Crystal  Space group  Theory  Magnetic moment [μB/atom]
tetragonal ruthenium(IV) oxide  I41/amd  r2SCAN meta-GGA  0.00